Formula  Space group  Case  Functional  Remark  Result
θ-Al2O3  C2/m  Si on Al's site next to Si on Al's site, charge +1, spin 1/2, on the Al site with 4 O at a mean 1.77 Å and the Al site with 4 O at a mean 1.77 Å, about Cs symmetry  r²SCAN on HSE06 geometries  this charge is never the stable one  total spin population on the Al atoms 0.05 electrons; total spin population on the O atoms 0.42 electrons; total spin population on the Si atoms 0.53 electrons
w-aluminum nitride  -  C_N–C_N, charge state -1, total spin 1/2, point group approx. Cs  DD-PBE0 on HSE06 geometries  -  total spin population on the Al atoms 0.15 electrons; total spin population on the C atoms 0.74 electrons; total spin population on the N atoms 0.11 electrons
sinoite (disilicon dinitride oxide)  -  Al_Si–B_Si, 0 charge state, S = 1, near-C1 symmetry  r²SCAN on HSE06 geometries  -  total spin population on the Al atoms 0.00 electrons; total spin population on the B atoms -0.03 electrons; total spin population on the N atoms 1.85 electrons; total spin population on the O atoms 0.18 electrons; total spin population on the Si atoms -0.01 electrons
ordered Hf0.5Zr0.5O2  Pc  Al_Hf–Y_Zr, spin-1/2 center of approximate C1 symmetry in the -1 charge state, polar o-phase, Hf and Zr ordered on alternate (001) planes  PBEsol on HSE06 geometries  this charge is never the stable one  total spin population on the Al atoms -0.01 electrons; total spin population on the Hf atoms -0.01 electrons; total spin population on the O atoms 1.02 electrons; total spin population on the Y atoms 0.00 electrons; total spin population on the Zr atoms -0.01 electrons
α-quartz GeO2  P3121  Al on Ge's site next to P on Ge's site, charge +1, spin 1/2, about C1 symmetry  r²SCAN on HSE06 geometries  HSE06, which gave the structure, may spread the hole too far  total spin population on the Al atoms -0.01 electrons; total spin population on the Ge atoms -0.02 electrons; total spin population on the O atoms 1.03 electrons; total spin population on the P atoms 0.00 electrons